First-principles data

r²SCAN+rVV10 predicts that a surface O atom (bonded to 3 Zn, and to Si of the adsorbate; 1.6 Å below the adsorbate-free surface's top heavy atom) beside intact adsorbed SiHCl3 on clean surface of InGaZnO₄ in the amorphous phase (coverage 0.86 per nm²) (remark: one small patch, and a learned potential made the glass; partly dissociated, with a bond stretched by over 18%; at best metastable, as a reacted form is lower) has a min. O-Zn bond distance of 2.04 Å, a maximum O–Zn bond length of 2.23 Å and a substrate–adsorbate bond distance d(O–Si) of 1.65 Å.
r²SCAN+rVV10 gives a surface O atom (bonded to 3 Zn, and to Zn of the adsorbate; level with the adsorbate-free surface's top heavy atom) beside the adsorbed product of the step O-H* + ZnEt2 → O-ZnEt* + C2H6 on hydroxyl-covered wurtzite-type ZnO(0001) bearing 5.6 bridge-bonded OH groups per square nanometer (coverage 0.92 per nm²) (remark: the slab has an unscreened polarization field; the product may have lower forms) a min. O-Zn bond distance of 2.02 Å, a maximum O–Zn bond length of 2.19 Å and a substrate–adsorbate bond distance d(O–Zn) of 1.87 Å.